Relaxed structures from a DFT study of the reaction GeH3* → GeH2* + H* (decomposition of an adsorbed fragment; the group's H moves to a surface Si atom that is two bonds from its site, and its Ge atom bonds to a surface Si atom that is bonded to its site) at two neighbouring rebonded atoms at a step's foot (Si-GeH3 and Si-H) on otherwise clean Si(001)-2×1 with rebonded SB steps

They can include metastable forms and reference structures, such as a clean host or a free molecule. Learned potentials proposed many of the starting structures, and made any amorphous part.

A slab (GeH68Si204), relaxed in r2SCAN+rVV10 with the first 128 atoms held:
273
Lattice="15.3748 0 0 0 30.7495 0 0 0 25" pbc="T T F"
H 1.922 0.789 6
H 5.766 0.789 6
H 9.609 0.789 6
H 13.453 0.789 6
H 1.922 3.055 6
H 5.766 3.055 6
H 9.609 3.055 6
H 13.453 3.055 6
H 1.922 4.633 6
H 5.766 4.633 6
H 9.609 4.633 6
H 13.453 4.633 6
H 1.922 6.899 6
H 5.766 6.899 6
H 9.609 6.899 6
H 13.453 6.899 6
H 1.922 8.476 6
H 5.766 8.476 6
H 9.609 8.476 6
H 13.453 8.476 6
H 1.922 10.742 6
H 5.766 10.742 6
H 9.609 10.742 6
H 13.453 10.742 6
H 1.922 12.32 6
H 5.766 12.32 6
H 9.609 12.32 6
H 13.453 12.32 6
H 1.922 14.586 6
H 5.766 14.586 6
H 9.609 14.586 6
H 13.453 14.586 6
H 1.922 16.164 6
H 5.766 16.164 6
H 9.609 16.164 6
H 13.453 16.164 6
H 1.922 18.43 6
H 5.766 18.43 6
H 9.609 18.43 6
H 13.453 18.43 6
H 1.922 20.007 6
H 5.766 20.007 6
H 9.609 20.007 6
H 13.453 20.007 6
H 1.922 22.273 6
H 5.766 22.273 6
H 9.609 22.273 6
H 13.453 22.273 6
H 1.922 23.851 6
H 5.766 23.851 6
H 9.609 23.851 6
H 13.453 23.851 6
H 1.922 26.117 6
H 5.766 26.117 6
H 9.609 26.117 6
H 13.453 26.117 6
H 1.922 27.695 6
H 5.766 27.695 6
H 9.609 27.695 6
H 13.453 27.695 6
H 1.922 29.961 6
H 5.766 29.961 6
H 9.609 29.961 6
H 13.453 29.961 6
Si 1.922 1.922 6.968
Si 5.766 1.922 6.968
Si 9.609 1.922 6.968
Si 13.453 1.922 6.968
Si 1.922 5.766 6.968
Si 5.766 5.766 6.968
Si 9.609 5.766 6.968
Si 13.453 5.766 6.968
Si 1.922 9.609 6.968
Si 5.766 9.609 6.968
Si 9.609 9.609 6.968
Si 13.453 9.609 6.968
Si 1.922 13.453 6.968
Si 5.766 13.453 6.968
Si 9.609 13.453 6.968
Si 13.453 13.453 6.968
Si 1.922 17.297 6.968
Si 5.766 17.297 6.968
Si 9.609 17.297 6.968
Si 13.453 17.297 6.968
Si 1.922 21.14 6.968
Si 5.766 21.14 6.968
Si 9.609 21.14 6.968
Si 13.453 21.14 6.968
Si 1.922 24.984 6.968
Si 5.766 24.984 6.968
Si 9.609 24.984 6.968
Si 13.453 24.984 6.968
Si 1.922 28.828 6.968
Si 5.766 28.828 6.968
Si 9.609 28.828 6.968
Si 13.453 28.828 6.968
Si 0 1.922 8.327
Si 3.844 1.922 8.327
Si 7.687 1.922 8.327
Si 11.531 1.922 8.327
Si 0 5.766 8.327
Si 3.844 5.766 8.327
Si 7.687 5.766 8.327
Si 11.531 5.766 8.327
Si 0 9.609 8.327
Si 3.844 9.609 8.327
Si 7.687 9.609 8.327
Si 11.531 9.609 8.327
Si 0 13.453 8.327
Si 3.844 13.453 8.327
Si 7.687 13.453 8.327
Si 11.531 13.453 8.327
Si 0 17.297 8.327
Si 3.844 17.297 8.327
Si 7.687 17.297 8.327
Si 11.531 17.297 8.327
Si 0 21.14 8.327
Si 3.844 21.14 8.327
Si 7.687 21.14 8.327
Si 11.531 21.14 8.327
Si 0 24.984 8.327
Si 3.844 24.984 8.327
Si 7.687 24.984 8.327
Si 11.531 24.984 8.327
Si 0 28.828 8.327
Si 3.844 28.828 8.327
Si 7.687 28.828 8.327
Si 11.531 28.828 8.327
Si 3.842 3.833 9.615
Si 11.532 3.833 9.615
Si 0 3.854 9.616
Si 7.688 3.852 9.615
Si 3.89 11.525 9.636
Si 7.666 11.523 9.619
Si 11.515 11.525 9.639
Si 15.348 11.524 9.619
Si 3.862 26.915 9.615
Si 7.67 26.915 9.614
Si 11.554 26.915 9.612
Si 15.36 26.915 9.616
Si 3.865 15.379 9.677
Si 7.668 15.376 9.683
Si 11.543 15.377 9.682
Si 15.353 15.375 9.68
Si 3.872 19.221 9.713
Si 7.661 19.221 9.714
Si 11.57 19.224 9.708
Si 15.355 19.22 9.713
Si 3.865 23.062 9.672
Si 7.669 23.061 9.673
Si 11.558 23.062 9.67
Si 15.36 23.062 9.671
Si 3.816 7.689 9.767
Si 7.685 7.705 9.775
Si 11.55 7.69 9.77
Si 15.368 7.713 9.786
Si 0.001 30.733 9.795
Si 3.844 30.725 9.784
Si 7.688 30.732 9.795
Si 11.531 30.724 9.784
Si 1.921 3.843 10.94
Si 5.764 3.831 10.937
Si 9.61 3.831 10.937
Si 13.452 3.845 10.94
Si 1.925 11.472 10.86
Si 9.565 11.471 10.923
Si 1.925 26.962 10.875
Si 9.614 26.957 10.864
Si 5.806 11.549 11.011
Si 13.437 11.568 10.963
Si 1.924 15.351 10.974
Si 9.605 15.357 10.994
Si 1.927 19.211 11.025
Si 9.621 19.238 11.003
Si 1.925 23.087 10.967
Si 9.615 23.087 10.958
Si 5.766 26.877 10.96
Si 13.456 26.879 10.96
Si 5.763 15.41 11.093
Si 13.446 15.417 11.089
Si 5.766 23.029 11.079
Si 13.46 23.031 11.077
Si 1.907 7.729 11.229
Si 5.727 7.703 11.175
Si 9.638 7.691 11.178
Si 13.454 7.755 11.237
Si 5.764 19.227 11.179
Si 13.464 19.229 11.176
Si 1.928 30.708 11.231
Si 5.761 30.688 11.231
Si 9.616 30.703 11.23
Si 13.448 30.692 11.23
Si 1.924 13.358 12.179
Si 9.568 13.372 12.242
Si 1.927 25.069 12.186
Si 9.616 25.071 12.177
Si 1.93 17.253 12.332
Si 9.627 17.293 12.313
Si 1.929 21.181 12.311
Si 9.621 21.195 12.311
Si 5.77 24.994 12.348
Si 13.458 24.995 12.346
Si 5.861 5.673 12.441
Si 9.506 5.667 12.445
Si 5.766 13.458 12.397
Si 13.426 13.452 12.362
Si 2.029 2.012 12.461
Si 5.661 1.999 12.46
Si 9.716 2.005 12.463
Si 13.348 2.005 12.457
Si 1.811 5.675 12.46
Si 13.554 5.685 12.458
Si 5.719 9.718 12.49
Si 9.626 9.706 12.477
Si 1.904 9.805 12.506
Si 13.435 9.841 12.546
Si 1.928 28.643 12.518
Si 5.765 28.617 12.537
Si 9.617 28.635 12.513
Si 13.453 28.62 12.538
Si 5.771 17.28 12.571
Si 13.466 17.28 12.562
Si 5.772 21.185 12.564
Si 13.464 21.186 12.559
Si -0.001 2.902 13.194
Si 7.686 2.905 13.19
Si 3.839 4.779 13.19
Si 11.531 4.779 13.191
Si 3.78 13.019 13.58
Si 0.042 13.061 13.563
Si 11.45 13.075 13.598
Si 0.053 25.388 13.567
Si 3.8 25.385 13.57
Si 7.744 25.397 13.558
Si 11.487 25.386 13.563
Si 3.82 10.523 13.72
Si 0.005 10.595 13.691
Si 11.485 10.557 13.737
Si 7.728 13.458 13.708
Si 0.017 27.863 13.681
Si 3.833 27.858 13.686
Si 7.706 27.863 13.679
Si 11.521 27.855 13.684
Si 7.675 9.697 13.766
Si 0.107 17.142 13.83
Si 3.75 17.138 13.837
Si 11.447 17.213 13.821
Si 7.809 17.354 13.816
Si 0.115 21.284 13.811
Si 3.743 21.282 13.813
Si 11.441 21.318 13.813
Si 7.803 21.356 13.811
Si 3.846 2.553 13.91
Si 11.534 2.552 13.91
Si 7.682 5.142 13.892
Si 15.369 5.129 13.906
Si 3.062 15.002 14.742
Si 0.782 23.417 14.712
Si 3.066 23.415 14.707
Si 0.762 15.012 14.756
Si 10.793 15.109 14.788
Si 8.497 15.349 14.825
Si 0.794 19.212 14.785
Si 3.059 19.211 14.787
Si 10.778 19.274 14.845
Si 10.771 23.436 14.752
Si 8.469 23.458 14.752
Si 8.474 19.351 14.88
H 3.806 10.032 15.128
H 11.478 10.062 15.144
Ge 7.711 11.577 15.188
H 8.962 11.613 16.07
H 6.479 11.662 16.094

A slab (GeH68Si204), relaxed in r2SCAN+rVV10 with the first 128 atoms held:
273
Lattice="15.3748 0 0 0 30.7495 0 0 0 25" pbc="T T F"
H 1.922 0.789 6
H 5.766 0.789 6
H 9.609 0.789 6
H 13.453 0.789 6
H 1.922 3.055 6
H 5.766 3.055 6
H 9.609 3.055 6
H 13.453 3.055 6
H 1.922 4.633 6
H 5.766 4.633 6
H 9.609 4.633 6
H 13.453 4.633 6
H 1.922 6.899 6
H 5.766 6.899 6
H 9.609 6.899 6
H 13.453 6.899 6
H 1.922 8.476 6
H 5.766 8.476 6
H 9.609 8.476 6
H 13.453 8.476 6
H 1.922 10.742 6
H 5.766 10.742 6
H 9.609 10.742 6
H 13.453 10.742 6
H 1.922 12.32 6
H 5.766 12.32 6
H 9.609 12.32 6
H 13.453 12.32 6
H 1.922 14.586 6
H 5.766 14.586 6
H 9.609 14.586 6
H 13.453 14.586 6
H 1.922 16.164 6
H 5.766 16.164 6
H 9.609 16.164 6
H 13.453 16.164 6
H 1.922 18.43 6
H 5.766 18.43 6
H 9.609 18.43 6
H 13.453 18.43 6
H 1.922 20.007 6
H 5.766 20.007 6
H 9.609 20.007 6
H 13.453 20.007 6
H 1.922 22.273 6
H 5.766 22.273 6
H 9.609 22.273 6
H 13.453 22.273 6
H 1.922 23.851 6
H 5.766 23.851 6
H 9.609 23.851 6
H 13.453 23.851 6
H 1.922 26.117 6
H 5.766 26.117 6
H 9.609 26.117 6
H 13.453 26.117 6
H 1.922 27.695 6
H 5.766 27.695 6
H 9.609 27.695 6
H 13.453 27.695 6
H 1.922 29.961 6
H 5.766 29.961 6
H 9.609 29.961 6
H 13.453 29.961 6
Si 1.922 1.922 6.968
Si 5.766 1.922 6.968
Si 9.609 1.922 6.968
Si 13.453 1.922 6.968
Si 1.922 5.766 6.968
Si 5.766 5.766 6.968
Si 9.609 5.766 6.968
Si 13.453 5.766 6.968
Si 1.922 9.609 6.968
Si 5.766 9.609 6.968
Si 9.609 9.609 6.968
Si 13.453 9.609 6.968
Si 1.922 13.453 6.968
Si 5.766 13.453 6.968
Si 9.609 13.453 6.968
Si 13.453 13.453 6.968
Si 1.922 17.297 6.968
Si 5.766 17.297 6.968
Si 9.609 17.297 6.968
Si 13.453 17.297 6.968
Si 1.922 21.14 6.968
Si 5.766 21.14 6.968
Si 9.609 21.14 6.968
Si 13.453 21.14 6.968
Si 1.922 24.984 6.968
Si 5.766 24.984 6.968
Si 9.609 24.984 6.968
Si 13.453 24.984 6.968
Si 1.922 28.828 6.968
Si 5.766 28.828 6.968
Si 9.609 28.828 6.968
Si 13.453 28.828 6.968
Si 0 1.922 8.327
Si 3.844 1.922 8.327
Si 7.687 1.922 8.327
Si 11.531 1.922 8.327
Si 0 5.766 8.327
Si 3.844 5.766 8.327
Si 7.687 5.766 8.327
Si 11.531 5.766 8.327
Si 0 9.609 8.327
Si 3.844 9.609 8.327
Si 7.687 9.609 8.327
Si 11.531 9.609 8.327
Si 0 13.453 8.327
Si 3.844 13.453 8.327
Si 7.687 13.453 8.327
Si 11.531 13.453 8.327
Si 0 17.297 8.327
Si 3.844 17.297 8.327
Si 7.687 17.297 8.327
Si 11.531 17.297 8.327
Si 0 21.14 8.327
Si 3.844 21.14 8.327
Si 7.687 21.14 8.327
Si 11.531 21.14 8.327
Si 0 24.984 8.327
Si 3.844 24.984 8.327
Si 7.687 24.984 8.327
Si 11.531 24.984 8.327
Si 0 28.828 8.327
Si 3.844 28.828 8.327
Si 7.687 28.828 8.327
Si 11.531 28.828 8.327
Si -0.001 3.847 9.613
Si 3.85 3.84 9.633
Si 7.687 3.839 9.617
Si 11.522 3.84 9.634
Si 3.894 11.525 9.645
Si 7.673 11.526 9.627
Si 11.522 11.527 9.634
Si 15.355 11.524 9.62
Si 3.863 26.915 9.615
Si 7.67 26.914 9.614
Si 11.553 26.915 9.613
Si 15.361 26.915 9.615
Si 3.863 15.377 9.678
Si 7.657 15.376 9.679
Si 11.54 15.375 9.682
Si 15.35 15.375 9.679
Si 3.875 19.22 9.714
Si 7.662 19.221 9.713
Si 11.572 19.225 9.706
Si 15.358 19.221 9.71
Si 3.865 23.062 9.671
Si 7.668 23.061 9.673
Si 11.557 23.062 9.671
Si 15.359 23.062 9.672
Si 3.808 7.693 9.76
Si 7.685 7.703 9.768
Si 11.558 7.694 9.762
Si 15.37 7.714 9.788
Si 0.001 30.729 9.78
Si 3.845 30.728 9.785
Si 7.688 30.727 9.785
Si 11.53 30.728 9.785
Si 5.776 3.837 10.948
Si 9.596 3.839 10.948
Si 1.917 3.88 10.936
Si 13.456 3.884 10.937
Si 1.929 11.48 10.875
Si 9.583 11.485 10.925
Si 1.925 26.959 10.874
Si 9.613 26.953 10.865
Si 5.809 11.562 11.028
Si 13.441 11.574 10.958
Si 1.92 15.355 10.974
Si 9.593 15.357 10.984
Si 1.929 19.212 11.023
Si 9.624 19.247 11
Si 1.925 23.086 10.967
Si 9.615 23.087 10.959
Si 5.767 26.872 10.959
Si 13.457 26.877 10.958
Si 5.759 15.409 11.096
Si 13.443 15.415 11.088
Si 5.764 23.028 11.078
Si 13.459 23.03 11.078
Si 1.905 7.729 11.236
Si 5.722 7.713 11.154
Si 9.642 7.703 11.157
Si 13.458 7.752 11.237
Si 5.767 19.222 11.182
Si 13.467 19.231 11.17
Si 1.918 30.69 11.219
Si 5.767 30.673 11.225
Si 9.609 30.689 11.224
Si 13.458 30.674 11.217
Si 1.916 13.369 12.189
Si 1.926 25.067 12.186
Si 9.614 25.068 12.18
Si 9.549 13.387 12.261
Si 1.93 17.255 12.33
Si 9.61 17.297 12.293
Si 1.929 21.18 12.31
Si 9.619 21.198 12.317
Si 5.768 24.991 12.348
Si 13.458 24.994 12.346
Si 1.939 2.005 12.42
Si 5.781 1.988 12.434
Si 9.592 1.996 12.436
Si 13.434 1.998 12.418
Si 5.779 5.688 12.407
Si 9.59 5.683 12.411
Si 5.792 13.469 12.421
Si 13.421 13.452 12.365
Si 1.825 5.674 12.461
Si 13.545 5.686 12.459
Si 5.715 9.708 12.484
Si 9.622 9.707 12.459
Si 1.907 9.799 12.525
Si 13.439 9.842 12.533
Si 13.469 17.282 12.55
Si 1.924 28.636 12.52
Si 5.768 28.611 12.536
Si 9.611 28.63 12.514
Si 13.456 28.615 12.538
Si 5.782 17.275 12.574
Si 5.769 21.185 12.561
Si 13.465 21.183 12.559
Si 15.372 3.004 13.213
Si 3.853 2.721 13.534
Si 11.524 2.721 13.534
Si 3.823 5.034 13.496
Si 11.55 5.034 13.496
Si 7.685 2.673 13.601
Si 7.683 5.077 13.646
Si 3.788 13.04 13.575
Si 11.459 13.037 13.623
Si 0.035 13.06 13.569
Si 0.052 25.384 13.568
Si 3.799 25.384 13.57
Si 7.742 25.393 13.561
Si 11.487 25.392 13.562
Si 7.675 9.702 13.748
Si 11.477 10.524 13.722
Si -0.001 10.592 13.693
Si 3.831 10.555 13.674
Si 0.016 27.858 13.687
Si 3.834 27.858 13.685
Si 7.704 27.859 13.684
Si 11.519 27.861 13.682
Si 7.741 13.506 13.767
Si 0.106 17.147 13.827
Si 3.754 17.136 13.831
Si 11.444 17.241 13.789
Si 7.823 17.267 13.819
Si 0.116 21.278 13.811
Si 3.742 21.283 13.813
Si 11.444 21.315 13.816
Si 7.795 21.353 13.81
Si 15.371 5.218 13.912
Si 10.556 15.106 14.492
Si 3.057 15.006 14.733
Si 0.78 23.413 14.712
Si 3.065 23.415 14.709
Si 10.768 23.438 14.738
Si 0.757 15.016 14.75
Si 0.787 19.212 14.801
Si 3.054 19.209 14.776
Si 8.472 19.316 14.801
Si 10.763 19.276 14.843
Si 8.463 23.453 14.76
H 7.683 5.601 15.041
H 11.472 10.046 15.135
Si 8.351 15.343 15.119
Ge 7.708 11.577 15.178
H 6.478 11.633 16.09
H 8.959 11.581 16.063

A slab (GeH68Si204), relaxed in r2SCAN+rVV10 with the first 128 atoms held:
273
Lattice="15.3748 0 0 0 30.7495 0 0 0 25" pbc="T T F"
H 1.922 0.789 6
H 5.766 0.789 6
H 9.609 0.789 6
H 13.453 0.789 6
H 1.922 3.055 6
H 5.766 3.055 6
H 9.609 3.055 6
H 13.453 3.055 6
H 1.922 4.633 6
H 5.766 4.633 6
H 9.609 4.633 6
H 13.453 4.633 6
H 1.922 6.899 6
H 5.766 6.899 6
H 9.609 6.899 6
H 13.453 6.899 6
H 1.922 8.476 6
H 5.766 8.476 6
H 9.609 8.476 6
H 13.453 8.476 6
H 1.922 10.742 6
H 5.766 10.742 6
H 9.609 10.742 6
H 13.453 10.742 6
H 1.922 12.32 6
H 5.766 12.32 6
H 9.609 12.32 6
H 13.453 12.32 6
H 1.922 14.586 6
H 5.766 14.586 6
H 9.609 14.586 6
H 13.453 14.586 6
H 1.922 16.164 6
H 5.766 16.164 6
H 9.609 16.164 6
H 13.453 16.164 6
H 1.922 18.43 6
H 5.766 18.43 6
H 9.609 18.43 6
H 13.453 18.43 6
H 1.922 20.007 6
H 5.766 20.007 6
H 9.609 20.007 6
H 13.453 20.007 6
H 1.922 22.273 6
H 5.766 22.273 6
H 9.609 22.273 6
H 13.453 22.273 6
H 1.922 23.851 6
H 5.766 23.851 6
H 9.609 23.851 6
H 13.453 23.851 6
H 1.922 26.117 6
H 5.766 26.117 6
H 9.609 26.117 6
H 13.453 26.117 6
H 1.922 27.695 6
H 5.766 27.695 6
H 9.609 27.695 6
H 13.453 27.695 6
H 1.922 29.961 6
H 5.766 29.961 6
H 9.609 29.961 6
H 13.453 29.961 6
Si 1.922 1.922 6.968
Si 5.766 1.922 6.968
Si 9.609 1.922 6.968
Si 13.453 1.922 6.968
Si 1.922 5.766 6.968
Si 5.766 5.766 6.968
Si 9.609 5.766 6.968
Si 13.453 5.766 6.968
Si 1.922 9.609 6.968
Si 5.766 9.609 6.968
Si 9.609 9.609 6.968
Si 13.453 9.609 6.968
Si 1.922 13.453 6.968
Si 5.766 13.453 6.968
Si 9.609 13.453 6.968
Si 13.453 13.453 6.968
Si 1.922 17.297 6.968
Si 5.766 17.297 6.968
Si 9.609 17.297 6.968
Si 13.453 17.297 6.968
Si 1.922 21.14 6.968
Si 5.766 21.14 6.968
Si 9.609 21.14 6.968
Si 13.453 21.14 6.968
Si 1.922 24.984 6.968
Si 5.766 24.984 6.968
Si 9.609 24.984 6.968
Si 13.453 24.984 6.968
Si 1.922 28.828 6.968
Si 5.766 28.828 6.968
Si 9.609 28.828 6.968
Si 13.453 28.828 6.968
Si 0 1.922 8.327
Si 3.844 1.922 8.327
Si 7.687 1.922 8.327
Si 11.531 1.922 8.327
Si 0 5.766 8.327
Si 3.844 5.766 8.327
Si 7.687 5.766 8.327
Si 11.531 5.766 8.327
Si 0 9.609 8.327
Si 3.844 9.609 8.327
Si 7.687 9.609 8.327
Si 11.531 9.609 8.327
Si 0 13.453 8.327
Si 3.844 13.453 8.327
Si 7.687 13.453 8.327
Si 11.531 13.453 8.327
Si 0 17.297 8.327
Si 3.844 17.297 8.327
Si 7.687 17.297 8.327
Si 11.531 17.297 8.327
Si 0 21.14 8.327
Si 3.844 21.14 8.327
Si 7.687 21.14 8.327
Si 11.531 21.14 8.327
Si 0 24.984 8.327
Si 3.844 24.984 8.327
Si 7.687 24.984 8.327
Si 11.531 24.984 8.327
Si 0 28.828 8.327
Si 3.844 28.828 8.327
Si 7.687 28.828 8.327
Si 11.531 28.828 8.327
Si 3.843 3.832 9.615
Si 11.532 3.832 9.615
Si 0.001 3.853 9.615
Si 7.688 3.851 9.614
Si 3.898 11.526 9.639
Si 7.676 11.526 9.627
Si 11.522 11.525 9.638
Si 15.354 11.525 9.621
Si 3.828 26.907 9.617
Si 7.637 26.922 9.617
Si 11.517 26.906 9.619
Si 15.326 26.923 9.618
Si 3.864 15.378 9.678
Si 7.66 15.375 9.682
Si 11.539 15.375 9.686
Si 15.351 15.374 9.681
Si 3.876 19.219 9.71
Si 7.661 19.222 9.715
Si 11.573 19.223 9.703
Si 15.354 19.222 9.712
Si 0 23.062 9.671
Si 3.886 23.065 9.665
Si 7.684 23.062 9.672
Si 11.58 23.066 9.663
Si 3.815 7.688 9.767
Si 7.682 7.703 9.773
Si 11.55 7.689 9.769
Si 15.37 7.712 9.786
Si 0.004 30.736 9.791
Si 3.847 30.723 9.784
Si 7.69 30.735 9.792
Si 11.533 30.723 9.783
Si 1.922 3.836 10.94
Si 5.765 3.828 10.936
Si 9.61 3.826 10.937
Si 13.454 3.841 10.939
Si 1.931 11.471 10.861
Si 9.582 11.473 10.931
Si 9.641 23.084 10.946
Si 1.887 26.933 10.887
Si 9.571 26.937 10.884
Si 5.813 11.555 11.021
Si 13.441 11.569 10.964
Si 1.922 15.352 10.975
Si 9.594 15.352 10.993
Si 1.931 19.209 11.016
Si 9.627 19.237 10.997
Si 1.949 23.071 10.957
Si 5.725 26.867 10.97
Si 13.415 26.869 10.971
Si 5.759 15.409 11.097
Si 13.444 15.415 11.092
Si 5.786 23.032 11.074
Si 13.481 23.034 11.075
Si 1.908 7.727 11.231
Si 5.725 7.702 11.175
Si 9.634 7.682 11.173
Si 13.455 7.75 11.235
Si 5.762 19.229 11.183
Si 13.461 19.239 11.172
Si 1.932 30.695 11.227
Si 5.764 30.681 11.227
Si 9.619 30.694 11.227
Si 13.452 30.686 11.224
Si 1.925 13.359 12.181
Si 1.919 25.038 12.206
Si 9.612 25.043 12.206
Si 9.552 13.377 12.264
Si 1.932 17.256 12.328
Si 9.615 17.295 12.307
Si 1.949 21.169 12.303
Si 9.646 21.19 12.296
Si 5.861 5.67 12.441
Si 9.504 5.661 12.445
Si 13.421 13.449 12.37
Si 5.781 13.463 12.416
Si 5.792 24.986 12.357
Si 13.483 24.988 12.356
Si 2.03 2.001 12.459
Si 5.664 1.992 12.456
Si 9.716 1.997 12.46
Si 13.352 1.999 12.453
Si 1.812 5.67 12.46
Si 13.555 5.681 12.457
Si 5.718 9.718 12.489
Si 9.613 9.695 12.469
Si 1.904 9.804 12.508
Si 13.44 9.835 12.542
Si 13.473 17.288 12.549
Si 1.844 28.635 12.539
Si 9.53 28.637 12.536
Si 5.785 17.28 12.573
Si 5.759 21.195 12.557
Si 13.454 21.196 12.557
Si 5.872 28.623 12.554
Si 13.562 28.629 12.554
Si 0.002 2.896 13.193
Si 7.688 2.9 13.189
Si 3.84 4.773 13.188
Si 11.531 4.775 13.188
Si 3.851 27.729 13.347
Si 11.542 27.738 13.342
Si 3.784 13.024 13.583
Si 11.459 13.032 13.627
Si 0.043 13.066 13.566
Si 3.804 25.278 13.575
Si 11.498 25.293 13.573
Si 0.043 25.481 13.615
Si 7.725 25.508 13.609
Si 3.821 10.524 13.722
Si 11.475 10.516 13.725
Si 0.004 10.596 13.693
Si 7.67 9.697 13.767
Si 7.733 13.498 13.76
Si 0.111 17.169 13.828
Si 3.758 17.16 13.828
Si 7.821 17.284 13.83
Si 11.455 17.251 13.799
Si 0.117 21.278 13.788
Si 7.806 21.342 13.766
Si 3.74 21.378 13.829
Si 11.438 21.43 13.819
Si 3.848 2.545 13.904
Si 11.536 2.548 13.901
Si 7.681 5.137 13.893
Si 15.37 5.124 13.906
Si 0.033 27.982 13.987
Si 7.721 27.994 13.989
Si 0.959 23.465 14.421
Si 8.662 23.511 14.41
Si 10.561 15.11 14.489
Si 3.037 15.021 14.703
Si 3.062 19.262 14.725
Si 10.736 19.333 14.709
Si 0.748 15.032 14.754
Si 0.794 19.234 14.82
Si 8.468 19.334 14.831
Si 3.186 23.429 15.048
H 3.806 10.033 15.13
H 11.472 10.039 15.139
Si 8.354 15.343 15.091
Si 10.89 23.463 15.068
Ge 7.698 11.579 15.187
H 6.462 11.639 16.09
H 8.942 11.594 16.081
